DFT results

Calculations on magnesium diselenite(001) (space group Pbcn) (terminated by Se over O) with r²SCAN yield a mean in-plane tensile surface stress of 0.5 N/m.

With HSE, we obtain for Mn on Cd's site in HgCd3Cl8 (space group R-3m) a (1+/0) thermodynamic transition level above the valence band edge of 0.81 eV, a (1+/0) thermodynamic transition level below the conduction band edge of 2.97 eV, a (0/2-) thermodynamic transition level above the valence band edge of 3.68 eV and a (0/2-) thermodynamic transition level below the conduction band edge of 0.10 eV.

Calculations on Co$_2$AlB$_2$(010) (space group Cmmm) (terminated by half a plane of Al over Co) with r²SCAN yield a surface relaxation Δz of the outer Al atoms (relative to the slab center, outward positive) of -0.02 Å.

With r2SCAN+rVV10, we obtain for CoCr$_3$Te$_8$ (space group C2/m) a monolayer work function of 5.41 eV, a net magnetic moment of the monolayer of 7.58 μB per formula unit, a vertical distance between the top and bottom atoms of a layer of 3.39 Å, a lattice strain on going from bulk to free-standing monolayer of -5.3 %, a bulk layer spacing d of 5.92 Å and a nearest atom-pair distance across the interlayer gap of 3.64 Å.

With r2SCAN+rVV10, we obtain for beta-copper(I) iodide(10$\bar{1}$0) (space group P$\bar{3}$m1) (terminated by CuI over CuI) an occupied surface-state level above the bulk VBM of 0.26 eV, an empty surface state depth below E$_C$ of 0.22 eV and a mean in-plane tensile surface stress of -0.1 N/m.

With PBE0, we obtain for the B vacancy adjacent to a Mg-on-B substitution in zincblende boron nitride (remark: Mg_B–v_B(-4) may not be converged; Mg_B–v_B can rearrange into a lower defect) a (3-/4-) thermodynamic transition level above the valence band edge of 5.43 eV.

With r2SCAN+rVV10, we obtain for Mg3TeSe2 (space group Cc) a shortest Mg–Se distance of 2.57 Å and a shortest Mg–Te distance of 2.76 Å.

Calculations on N on O's site in Au2O(SeO3)2 (space group Pba2) (site 4c at 0.12 0.62 0.36) with HSE yield a (0/1-) thermodynamic transition level above the valence band edge of 2.04 eV and a (0/1-) thermodynamic transition level below the conduction band edge of 0.95 eV.

With r²SCAN, we obtain for the (110) surface of BiGa2S4 (space group P4/nnc) (ending in half a plane of Bi over S) an occupied surface-state level above the bulk VBM of 0.19 eV, an empty surface state depth below E$_C$ of 0.69 eV and a mean in-plane tensile surface stress of 0.0 N/m.

With DD-RSH-CAM, we obtain for a H interstitial in GaTeF (space group Pm) a (1+/1-) thermodynamic transition level above the valence band edge of 2.53 eV and a (1+/1-) thermodynamic transition level below the conduction band edge of 0.85 eV.

With r²SCAN, we obtain for the (10-10) surface of Al7C3N3 (space group P63mc) (ending in Al4CN2 over Al6C4N2) a mean in-plane tensile surface stress of -0.1 N/m.

Calculations on the (010) surface of BaRh2(P2O7)2 (space group P-1) (ending in half a plane of Ba over O, from the bulk band edges) with HSE yield an E$_{vac}$ − E$_{CBM}$ of 2.62 eV.

With HSE, we obtain for yttrium oxyfluoride(101) (space group Pnma) (terminated by F (out of YF) over Y (out of YF) and O, from the bulk band edges) an E$_{vac}$ − E$_{CBM}$ of 0.06 eV.

With HSE, we obtain for Cu$_2$GaAlTe$_4$(101) (space group I$\bar{4}$2m) (terminated by Te over Cu, Te and Al, from the bulk band edges) an E$_{vac}$ − E$_{CBM}$ of 4.48 eV.

With HSE, we obtain for a Si-on-Al substitution in copper(I) tetrabromoaluminate (space group P$\bar{4}$2c) a (1+/0) thermodynamic transition level above the valence band edge of 2.31 eV, a (1+/0) thermodynamic transition level below the conduction band edge of 1.68 eV, a (0/1-) thermodynamic transition level above the valence band edge of 2.33 eV and a (0/1-) thermodynamic transition level below the conduction band edge of 1.65 eV.

Calculations on Cu$_2$MgSiSe$_2$S$_2$(001) (space group Fmm2) (terminated by half a plane of Cu over 2 S, from the bulk band edges) with HSE yield an ionisation energy of 5.48 eV.

With r2SCAN+rVV10 with HSE06 band edges, we obtain for a Br-on-S substitution in zinc phosphorus trisulfide (space group C2/m) (site 8j at 0.25 0.33 0.25, in the growth that favours it most) (remark: further charges may be stable) a formation energy at the VBM for charge state +1 of 0.00 eV, a formation energy at the VBM for charge state 0 of 1.89 eV and a formation energy at the VBM for charge state -1 of 3.58 eV.

With r2SCAN+rVV10, we obtain for the (001) surface of Ag2CdSiTe4 (space group I-42m) (ending in half a plane of Ag over 2 Te) a surface relaxation Δz of the outer Ag atoms (relative to the slab center, outward positive) of -1.32 Å.

With r²SCAN, we obtain for the (10-11) surface of SrAg5 (space group P6/mmm) (ending in half a plane of Ag over SrAg2) an electron work function of 3.35 eV.

Calculations on the (100) surface of La2Y3Pd2 (space group C2/m) (ending in half a plane of Y over Y and LaPd) with r²SCAN yield an electron work function of 3.13 eV.

Calculations on a Mn-on-Ba substitution in cubic barium fluoride with r2SCAN with HSE06 band edges yield an unpaired-spin count for q = -3 of 4.

Calculations on AgPd(SO$_4$)$_2$(100) (space group C2/m) (terminated by O over O and S, from the bulk band edges) with r²SCAN yield an ionisation energy of 7.89 eV.

Calculations on Sr$_3$CuRhO$_6$(11$\bar{1}$) (space group C2/c) (terminated by Sr over Sr and 2 O, from the bulk band edges) with r²SCAN yield an ionisation energy of 2.66 eV.

Calculations on a N-on-S substitution in W$_3$Se$_4$S$_2$ (space group P$\bar{6}$m2) with r2SCAN+rVV10 with HSE06 band edges (remark: The perfect crystal gains by a distortion that a defect or a carrier set off in another calculation, so it is probably unstable at 0 K, and these numbers are for the undistorted form) yield a (0/1-) thermodynamic transition level above the valence band edge of 0.22 eV and a (0/1-) thermodynamic transition level below the conduction band edge of 0.86 eV.